SCAN predicts that a Pt_Mg center in Mg2SiO4 [No. 227] (1 in 16) has a calculated width of the largest electronic gap close to EF of 1.823 eV and a calculated occupied-unoccupied gap of 1.823 eV. When undoped Mg2SiO4 (forsterite, Pnma) is measured, the band gap is 8.8 eV.
DFT-r2SCAN predicts that InAgAu [No. 107] has a mean atomic volume of 19 Å³/atom.